Computed values

Within r²SCAN+rVV10, the reaction GeH4(g) + Cl* → H* + GeH3Cl(g) (exchange with a surface group; the two bonds swap partners) at a surface Si atom on Cl-covered Si(001)-2×1, strained by +1.5% in its plane (2.44 nm² cell) (remark: not checked against measurements) is found to have an adsorption energy prior to reaction, negative for binding of -0.13 eV, an overall reaction energy, from separated reactants to separated products of 0.26 eV, a reaction energy to the adsorbed product state, referenced to the separated reactants, before desorption of 0.17 eV and a product desorption energy of 0.09 eV. The etch step (*O)3SiF + HBr(g) → (*O)2SiBrF + *OH (HBr breaking the Si-O back bond) on amorphous SiO2 with a surface OH concentration of 4.1 × 10¹⁴ cm⁻² (reacting Si: initial d(Si-F) = 1.56 Å, d(Si-O) = 1.61, 1.62, 1.63 Å, 1.63 Å bond broken, 1.45 nm² supercell) was studied in RPBE//r²SCAN+rVV10 (remark: not checked against measurements; one patch of a glass that a learned potential made; one site of one small amorphous model; the surface is metastable, as it has a lower form), where its pre-reaction adsorption energy (negative = favorable) equals 0.01 eV, its ΔE (separated reactants → product) equals -0.73 eV and its energy change on forming the product from the separated reactants at the most favourable site identified equals -0.89 eV. Within HSE06-D3(BJ)//r²SCAN+rVV10, the reaction O-H* + BCl3 → O-BCl2* + HCl (first ligand exchange) on hydroxylated m-ZrO2(-111) (4.5 bridging OH nm⁻²) (lateral cell area of 1.33 nm²) (remark: not checked against measurements) is found to have an adsorption energy prior to reaction, negative for binding of -2.54 eV and an E_rxn at the most stable site found (separated products vs. separated reactants) of -2.69 eV. The etch step ClF3(g) → ClF2 (near the surface, with no covalent bond to it) + F (held as an anion, near the surface but with no covalent bond to it), with none of the surface's bonds parted (the first reaction of ClF3 near the Si-N back bond (to *NH) of (*N)2(*NH)SiF) on β-Si3N4(0001) with 6.0 × 10^14 cm⁻² NH2 and 6.0 × 10^14 cm⁻² NH (A = 1.50 nm² per surface cell) was studied in HSE06-D3(BJ)//r²SCAN+rVV10 (remark: not checked against measurements), where its pre-reaction adsorption energy, negative for a bound state equals -0.43 eV. Within HSE06-D3(BJ)//r²SCAN+rVV10, the reaction AsH3(g) + H* → AsH2* + H2(g) (exchange with a surface group; the two bonds swap partners) at a surface Ge atom on hydrogen-passivated germanium (111) surface (lateral cell area of 1.25 nm²) (remark: not checked against measurements) is found to have an adsorption energy prior to reaction, negative for binding of -0.24 eV, an overall reaction energy, from separated reactants to separated products of -0.65 eV, a reaction energy to the adsorbed product state, referenced to the separated reactants, before desorption of -0.70 eV and a product desorption energy of 0.05 eV. Within r²SCAN+rVV10, the etch step *ZnF + HF(g) → *ZnF-F + H (on 1 O) (HF splitting its H-F bond) on fluorinated wurtzite ZnO(0001), with 5.6 bridging F per nm² (initial-state bond distances from one O at the site to Zn: 1.93, 1.93, 1.93 and 1.98 Å, surface cell of 1.08 nm²) (remark: not checked against measurements; the polar slab has an unscreened field) is found to have a pre-reaction adsorption energy (negative = favorable) of -1.02 eV and a ΔE (separated reactants → product) of -0.38 eV. The reaction SiH3CH3(g) → SiH2CH3* + H* (dissociative adsorption) at the two atoms of one dimer (bare Ge and bare Ge) on clean Si(001)-2×1, with its top layer of Ge (2.36 nm² cell) was studied in HSE06-D3(BJ)//r²SCAN+rVV10 (remark: not checked against measurements), where its adsorption energy prior to reaction, negative for binding equals -0.63 eV and its reaction energy ΔE, separated reactants → product equals -1.77 eV. The etch step SF6(g) → F (on 2 Cu) + F (on 3 Cu) + SF4 (on 1 Cu), where the SF4 is held only through its F, with no bond from its S to the surface (SF6 breaking its S-F bond) on bare Cu(111) (0.88 nm² cell) was studied in r²SCAN+rVV10 (remark: not checked against measurements), where its pre-reaction adsorption energy, negative for a bound state equals -0.27 eV and its ΔE_rxn (separated reactants → product) equals -2.10 eV. Within RPBE//r²SCAN+rVV10, the reaction Zn(CH3)2(g) → ZnCH3* + CH3* (dissociative adsorption; ZnCH3 goes to the As atom and CH3 to the Al atom) at two bonded surface atoms (bare Al and bare As) on clean AlAs(110) (1.36 nm² cell) (remark: not checked against measurements) is found to have an adsorption energy prior to reaction, negative for binding of -0.04 eV and a reaction energy ΔE, separated reactants → product of -0.53 eV.